Calculated properties

Compound  Symmetry  System  Method  Cleaving energy [J/m^2]
Ga3SeS2  C2/m, no. 12  ultrathin sheet, 1-layer slab  PBE+D3(BJ)  0.29
PtSnS4  P2/m, no. 10  ultrathin sheet, 1-layer slab  PET-OMAD-S+D3(BJ) (machine-learned potential)  0.65
PbF4  I4/mmm, no. 139  ultrathin sheet, 3L  r2SCAN+D3(BJ)  0.39
MoW2S3Se3  Cm, no. 8  ultrathin sheet, 1-layer slab  PBE+D3(BJ)  0.54